Simulation summary

Q: What does DFT (r2SCAN) give for interstitial Li at the C core of the basal 30° Shockley partial in silicon carbide (SiC) (space group P6₃mc, hexagonal) (4H polytype, Burgers vector 1/3⟨1-100⟩, line along ⟨11-20⟩, glide plane (0001), core structure: glide set, with its core atoms paired along the line, one defect per 12.3 Å of line) (remark: this method missed its lab check in Si)?
A: The binding energy to the dislocation (positive if they attract, Fermi level 0.44 eV above the valence band) is 0.54 eV and the binding energy to the dislocation (positive if they attract, Fermi level 1.85 eV above the valence band) is 1.87 eV.